SmLiO2 [#166]
functional: MACE-MPA-0 (machine-learned potential)
heat of formation: -2.89 eV atom⁻¹

fluorite-type SiO2
functional: MACE-MPA-0 (machine-learned potential)
heat of formation: -1.82 eV atom⁻¹
experimental value: SiO2 (crII): formation enthalpy = -910.7 kJ/mol (298.15 K, crystalline, low-temperature phase)